DFT results

- La2WO6 [Pmn21], Yb_{La} center, Wyck. 2a, frac. coords. 0 0.04 0: r2SCAN with HSE06 band edges zero-phonon energy for hole capture at a centre of charge -1 3.36 eV, reorganisation energy λ for hole capture by a centre of charge -1 0.62 eV, mean phonon energy ħω for hole capture at q = -1 64 meV, lower bound on the Huang–Rhys factor S for hole capture in charge state -1 9.7, classical NMP hole-capture barrier (initial charge state -1) 3.02 eV, luminescence peak if a centre of charge -1 captures a hole radiatively 2.74 eV
- GST124 (GeSb2Te4) [R-3m]: HSE06 hybrid DFT theoretical monolayer energy gap 1.05 eV
- TixLu1−xB2 (x = 0.75) [P6/mmm], random alloy: r2SCAN meta-GGA cell volume per atom 9.1 A^3/atom
- CuInxB1−xS2 (x = 0.375) [I-42d], random alloy: r2SCAN meta-GGA cell volume per atom 16.5 A^3/atom
- Mg2CdO3 [P-3m1], (10-11) surface, ending in half a plane of Cd over O: r2SCAN meta-GGA perpendicular relaxation of the outermost cadmium atoms away from the slab's central plane 0.18 Å
- CaSeO3 [P21/c], (100) surface, ending in O over Se, from the bulk band edges: r2SCAN meta-GGA ionization energy 6.16 eV
- TmNiGa4 (112) [Cmcm], Ga-terminated, with Ni beneath: r2SCAN meta-GGA surface energy γ 1.08 J/m2
- Ca3AlO (111) [Pm-3m], terminated by a half-occupied layer of O, with Ca3Al beneath: r2SCAN meta-GGA directionally averaged tensile surface stress -0.7 N/m